Simulation summary

fcc Rh Σ9 (114)[1-10] symmetrical tilt grain boundary with Sn impurity, one solute atom per 1.23 nm² by r2SCAN (remark: this method missed its lab check) => energy change on moving the solute from a substitutional site in bulk Rh to the most stable segregation site -0.64 eV
Zn segregant at the O-terminated Rh(111)/SiO<sub>2</sub>(0001) coincidence interface (SiO<sub>2</sub> as α-quartz), substituting for Rh 1.4 Å from the interface plane, towards the SiO2, one solute atom per 0.81 nm², matched at 13:4 surface cells, rotated by 13.9°, SiO2 strained by -1.5% and -1.5% by r2SCAN (remark: not checked against measurements; an idealized interface, with no sites tried inside the SiO2) => energy change on moving the solute from a substitutional site in bulk Rh to the segregation site -0.84 eV
titanium at the coincidence-lattice interface between Rh(111) and the N-terminated (000-1) face of wurtzite-structure AlN, substituting on the most open Rh site, one solute atom per 0.75 nm², matched at 4:3 surface cells, rotated by 30°, AlN strained by -0.1% and -0.1% by r2SCAN (remark: not checked against measurements; an idealized interface, with no sites tried inside the AlN) => energy change on moving the solute from a substitutional site in bulk Rh to the segregation site -0.98 eV